Relaxed structures from a DFT study of cod adsorbed on Ir(100)

They can include metastable forms and reference structures, such as a clean host or a free molecule. Learned potentials proposed many of the starting structures, and made any amorphous part.

A slab (C8H12Ir80), relaxed in rev-vdW-DF2 with the first 48 atoms held:
100
Lattice="10.9144 0 0 0 10.9144 0 0 0 25" pbc="T T F"
Ir 0 0 6
Ir 2.729 0 6
Ir 5.457 0 6
Ir 8.186 0 6
Ir 0 2.729 6
Ir 2.729 2.729 6
Ir 5.457 2.729 6
Ir 8.186 2.729 6
Ir 0 5.457 6
Ir 2.729 5.457 6
Ir 5.457 5.457 6
Ir 8.186 5.457 6
Ir 0 8.186 6
Ir 2.729 8.186 6
Ir 5.457 8.186 6
Ir 8.186 8.186 6
Ir 1.364 1.364 7.929
Ir 4.093 1.364 7.929
Ir 6.822 1.364 7.929
Ir 9.55 1.364 7.929
Ir 1.364 4.093 7.929
Ir 4.093 4.093 7.929
Ir 6.822 4.093 7.929
Ir 9.55 4.093 7.929
Ir 1.364 6.822 7.929
Ir 4.093 6.822 7.929
Ir 6.822 6.822 7.929
Ir 9.55 6.822 7.929
Ir 1.364 9.55 7.929
Ir 4.093 9.55 7.929
Ir 6.822 9.55 7.929
Ir 9.55 9.55 7.929
Ir 0 0 9.859
Ir 2.729 0 9.859
Ir 5.457 0 9.859
Ir 8.186 0 9.859
Ir 0 2.729 9.859
Ir 2.729 2.729 9.859
Ir 5.457 2.729 9.859
Ir 8.186 2.729 9.859
Ir 0 5.457 9.859
Ir 2.729 5.457 9.859
Ir 5.457 5.457 9.859
Ir 8.186 5.457 9.859
Ir 0 8.186 9.859
Ir 2.729 8.186 9.859
Ir 5.457 8.186 9.859
Ir 8.186 8.186 9.859
Ir 1.364 1.364 11.811
Ir 4.081 1.365 11.803
Ir 6.822 1.364 11.796
Ir 9.562 1.363 11.803
Ir 1.366 4.091 11.818
Ir 4.094 4.103 11.833
Ir 6.819 4.092 11.826
Ir 9.551 4.102 11.828
Ir 1.364 6.822 11.815
Ir 6.822 6.822 11.828
Ir 4.092 9.541 11.828
Ir 9.549 9.54 11.833
Ir 1.363 9.552 11.818
Ir 6.824 9.551 11.826
Ir 4.099 6.818 11.85
Ir 9.544 6.825 11.85
Ir 0.001 0.003 13.639
Ir 2.728 0.002 13.638
Ir 5.45 0.024 13.62
Ir 8.192 0.024 13.624
Ir 0 2.727 13.639
Ir 2.727 2.726 13.639
Ir 5.451 2.705 13.624
Ir 8.192 2.705 13.62
Ir 0.017 5.454 13.646
Ir 2.712 8.189 13.646
Ir 5.475 5.448 13.709
Ir 8.167 5.445 13.676
Ir 2.714 5.455 13.65
Ir 0.014 8.188 13.65
Ir 5.476 8.198 13.676
Ir 8.168 8.196 13.71
C 7.617 5.227 15.732
C 6.025 8.419 15.732
H 7.961 4.177 15.838
C 6.118 5.239 15.769
C 7.523 8.406 15.769
H 5.681 9.47 15.835
H 5.775 4.192 15.883
H 7.867 9.454 15.88
H 9.521 5.908 16.35
H 4.121 7.746 16.36
C 8.475 6.066 16.662
C 5.168 7.582 16.665
C 5.401 6.066 16.828
C 8.235 7.58 16.831
H 4.413 5.605 16.985
H 9.22 8.044 16.998
H 8.403 5.603 17.668
H 5.25 8.042 17.672
H 5.962 5.894 17.768
H 7.666 7.745 17.766

A slab (C8H12Ir80), relaxed in rev-vdW-DF2 with the first 48 atoms held:
100
Lattice="10.9144 0 0 0 10.9144 0 0 0 25" pbc="T T F"
Ir 0 0 6
Ir 2.729 0 6
Ir 5.457 0 6
Ir 8.186 0 6
Ir 0 2.729 6
Ir 2.729 2.729 6
Ir 5.457 2.729 6
Ir 8.186 2.729 6
Ir 0 5.457 6
Ir 2.729 5.457 6
Ir 5.457 5.457 6
Ir 8.186 5.457 6
Ir 0 8.186 6
Ir 2.729 8.186 6
Ir 5.457 8.186 6
Ir 8.186 8.186 6
Ir 1.364 1.364 7.929
Ir 4.093 1.364 7.929
Ir 6.822 1.364 7.929
Ir 9.55 1.364 7.929
Ir 1.364 4.093 7.929
Ir 4.093 4.093 7.929
Ir 6.822 4.093 7.929
Ir 9.55 4.093 7.929
Ir 1.364 6.822 7.929
Ir 4.093 6.822 7.929
Ir 6.822 6.822 7.929
Ir 9.55 6.822 7.929
Ir 1.364 9.55 7.929
Ir 4.093 9.55 7.929
Ir 6.822 9.55 7.929
Ir 9.55 9.55 7.929
Ir 0 0 9.859
Ir 2.729 0 9.859
Ir 5.457 0 9.859
Ir 8.186 0 9.859
Ir 0 2.729 9.859
Ir 2.729 2.729 9.859
Ir 5.457 2.729 9.859
Ir 8.186 2.729 9.859
Ir 0 5.457 9.859
Ir 2.729 5.457 9.859
Ir 5.457 5.457 9.859
Ir 8.186 5.457 9.859
Ir 0 8.186 9.859
Ir 2.729 8.186 9.859
Ir 5.457 8.186 9.859
Ir 8.186 8.186 9.859
Ir 1.37 1.378 11.83
Ir 4.084 1.369 11.831
Ir 6.817 1.351 11.799
Ir 9.553 1.365 11.808
Ir 1.351 4.106 11.85
Ir 4.092 4.09 11.826
Ir 6.827 4.093 11.801
Ir 9.557 4.095 11.832
Ir 1.362 6.813 11.847
Ir 4.084 6.821 11.826
Ir 6.826 6.828 11.806
Ir 9.569 6.806 11.836
Ir 9.547 9.546 11.809
Ir 1.366 9.55 11.809
Ir 4.096 9.556 11.813
Ir 6.823 9.552 11.808
Ir 8.186 0 13.637
Ir 5.481 2.72 13.624
Ir 8.165 2.719 13.621
Ir 10.888 2.684 13.649
Ir 5.488 5.465 13.622
Ir 8.17 5.458 13.628
Ir 2.738 8.21 13.64
Ir 5.463 8.191 13.634
Ir 8.183 8.185 13.635
Ir 10.909 8.213 13.627
Ir 2.726 10.907 13.648
Ir 5.459 10.913 13.636
Ir 10.912 10.901 13.628
Ir 2.73 2.761 13.712
Ir 2.759 5.455 13.686
Ir 0 5.472 13.841
H 10.747 2.574 15.622
C 3.157 4.925 15.716
H 4.268 4.989 15.73
C 2.801 3.462 15.765
H 9.461 4.633 15.927
C 10.557 4.706 15.905
C 0.099 6.054 15.993
H 1.573 7.564 15.999
H 3.693 2.876 16.054
H 10.181 6.765 16.075
C 0.208 3.38 16.355
C 1.341 6.659 16.596
C 1.661 3.049 16.68
H 1.699 1.952 16.786
C 2.635 5.87 16.796
H 3.421 6.622 16.972
H 10.515 3.081 17.235
H 1.034 7.051 17.587
H 1.887 3.45 17.688
H 2.563 5.29 17.734
